At the r2SCAN with HSE06 band edges level, Ga vacancy in Lu5GaS9 (P-1) (remark: further charges may be stable) shows a zero-phonon line (ZPL) for electron capture at q = +1 of 1.40 eV and an E_rel (e⁻ capture at q = +1) of 1.37 eV.